Computed values

crystal & space group & method & remark & result \\
\hline
CdHg3Zn2Se6 & Cm & PET-OMAD-S (machine-learned potential) & - & transverse speed of sound in a polycrystal 1.588 km/s; elastic Debye temperature 178.5 K \\
Sc2NiPtSb2 & P-4m2 & PBEsol & - & transverse speed of sound in a polycrystal 2.771 km/s; elastic Debye temperature 340.1 K \\
Al$_{4}$YLa$_{3}$S$_{12}$ & Pm, monoclinic & PBEsol & - & transverse speed of sound in a polycrystal 3.036 km/s; elastic Debye temperature 373.6 K \\
Ga2SeTeS & Cc, no. 9 & PET-OMat-S (machine-learned potential) & - & transverse speed of sound in a polycrystal 2.025 km/s; elastic Debye temperature 221.0 K \\
Zn$_{3}$SrBa$_{2}$O$_{6}$ & C2, monoclinic & PBEsol & - & transverse speed of sound in a polycrystal 2.434 km/s; elastic Debye temperature 323.5 K; hole mass (harmonic mean over directions) 2.485 m_e \\
AlGa$_{2}$SbAs$_{2}$ & Cm, monoclinic & PBEsol & - & transverse speed of sound in a polycrystal 2.753 km/s; elastic Debye temperature 312.7 K; hole mass (harmonic mean over directions) 0.097 m_e \\
AlGaB$_{3}$N$_{5}$ & R3m, rhombohedral & HSEsol & - & transverse speed of sound in a polycrystal 6.459 km/s; elastic Debye temperature 1082 K \\
Sc$_{2}$CaSrP$_{2}$O$_{2}$ & Pm, monoclinic & MACE-MPA-0+D3(BJ) (machine-learned potential) & doubtful: it relaxed to a cell whose proportions differ from the given one's by over 8% & transverse speed of sound in a polycrystal 2.395 km/s; elastic Debye temperature 288.7 K \\
ordered Ga$_{0.2}$Al$_{0.8}$N & Imm2, orthorhombic & SG4 & - & transverse speed of sound in a polycrystal 5.434 km/s; elastic Debye temperature 818.9 K \\
Cd$_{2}$Rh & P4/mmm, tetragonal & HSE03 & - & transverse speed of sound in a polycrystal 2.247 km/s; elastic Debye temperature 271.0 K \\
W$_{3}$CrV$_{8}$ & C2/m, monoclinic & MACE-MPA-0 (machine-learned potential) & - & transverse speed of sound in a polycrystal 2.480 km/s; elastic Debye temperature 344.6 K \\
ordered Rb$_{0.5}$K$_{0.5}$SbS$_2$ & C2 & PBEsol & - & transverse speed of sound in a polycrystal 1.546 km/s; elastic Debye temperature 164.5 K \\